Calculated properties

According to rSCAN, a freestanding sheet of HfSeTe (#156) (N = 2 layers) has an average DOS within approximately ±0.2 eV of the Fermi level of 0.143 states/eV per atom.